DFT results

We ran r2SCAN on Ta3VO10 in Pm (at 5 GPa) and found that its maximum distance from V to its first-shell neighbors is 1.738 angstrom and its relative volume variation is -2.384 %. We ran PBE+D3(BJ) on VPtTe4 in P2/m (-2% biaxial strain in the (001) plane) and found that its maximum distance from V to its first-shell neighbors is 2.703 angstrom and its εzz (z normal to the (001) plane) is 2.229 %. When TaVO₅ in P2₁/m (at 4.5 GPa) is calculated with r2SCAN, the maximum distance from V to its first-shell neighbors is 1.982 angstrom and the relative volume variation is -2.520 %. We ran r2SCAN on Ta2W3VC6 in Cm (-2% biaxial strain in the (010) plane) and found that its maximum distance from V to its first-shell neighbors is 2.198 angstrom and its εzz (z normal to the (010) plane) is 0.760 %. We ran LDA on CoV₂S₂Se₂ in Cm (-0.5% biaxial strain in the (001) plane) and found that its maximum distance from V to its first-shell neighbors is 2.796 angstrom and its εzz (z normal to the (001) plane) is 0.322 %. We ran PBEsol on βII-lithium orthovanadate and found that its maximum distance from V to its first-shell neighbors is 1.720 angstrom. We ran PBE on HfVSi₄ in Amm2 and found that its maximum distance from V to its first-shell neighbors is 2.728 angstrom. When TiVO₄ in Pc (+2.25% biaxial strain in the (001) plane) is calculated with PBE, the maximum distance from V to its first-shell neighbors is 2.093 angstrom and the εzz (z normal to the (001) plane) is -1.457 %. When Ti3VO8 in Cm (+2% biaxial strain in the (001) plane) is calculated with PBEsol, the maximum distance from V to its first-shell neighbors is 2.117 angstrom and the εzz (z normal to the (001) plane) is -1.482 %. We ran PBE on VNbO₄ in Pmma (-3% uniaxial strain along [010]) and found that its maximum distance from V to its first-shell neighbors is 2.047 angstrom and its mean transverse strain ε_trans is 1.157 %. When V₂H (divanadium hydride) in C222 (-0.8% biaxial strain in the (100) plane) is calculated with r2SCAN, the maximum distance from V to its first-shell neighbors is 1.769 angstrom and the εzz (z normal to the (100) plane) is 0.789 %. We ran PBE on VMo₂Si₆ in Fmmm (+1.5% biaxial strain in the (100) plane) and found that its maximum distance from V to its first-shell neighbors is 2.667 angstrom and its εzz (z normal to the (100) plane) is -0.500 %. When Ti₅VO₁₀ in Amm2 (+2% biaxial strain in the (001) plane) is calculated with PBEsol, the maximum distance from V to its first-shell neighbors is 2.130 angstrom and the εzz (z normal to the (001) plane) is -2.952 %. We ran PBE+D3(BJ) on VSnS4 in P2/m (-1.6% uniaxial strain along [001]) and found that its maximum distance from V to its first-shell neighbors is 2.396 angstrom and its mean transverse strain ε_trans is 0.530 %.